Computed values

The band of the O-H stretch of hydrogen-bonded OH bonded to Si (the higher in wavenumber of 2 such; one mode per cell) at the reacting site after the step O-Ru(C5H5)(CO)2* + H2O → O-Ru(OH)(CO)2* + CpH (earlier: RuCpEt(CO)2 binds at O-H and loses Et as C2H6) on (101) surface of α-cristobalite SiO2 with 4.9 Q³ silanols/nm² (1.6 nm² surface cell) was studied in rev-vdW-DF2 (remark: such values missed their lab check in r2SCAN+rVV10; the product may have lower forms), where its vibrational frequency in the harmonic approximation equals 3469 cm-1.
Within RPBE at r2SCAN's lattice, a Si-on-Hf substitution neighboring a Sc-on-Hf substitution (SiHf–ScHf) in HfO2 (space group Pca21, no. 29) (charge -2, C1 symmetry, local vibrational mode: the only one, mainly a stretch of O-Si) (remark: its lab check passed, but had no case like this; may lie within the host's longitudinal optical band) is found to have a vibrational frequency in the harmonic approximation of 787 cm-1.